Computed values

Calculations on CoSF (P3m1) with optB86b-vdW yield an atomic volume of 13.5 Å³/atom.